First-principles data

Compound & Case & Theory & Remark & AEA [eV] \\
\hline
gaseous HSO2 & name: hydridodioxosulfur & PBE0-D3(BJ)//ωB97X-D3(BJ) & this method's mean absolute error is over its lab check's limit & 2.40 \\